Computed values

compound	space group	case	method	result
BeZn4S5	I-4m2, no. 119	-	HSE06	calculated Eg (direct) 3.671 eV; hole effective mass (harmonic mean over directions) 0.439 m_e; Hill-averaged shear modulus GH 38.96 GPa; VRH Young's modulus 100.4 GPa; C11 138.6 GPa; C12 34.31 GPa
HfSn2S6	P-31m, no. 162	cell parameters taken from HfTi2S6	r²SCAN+D3(BJ)	lowest optical phonon frequency at Γ (imaginary shown as negative) 31.74 1/cm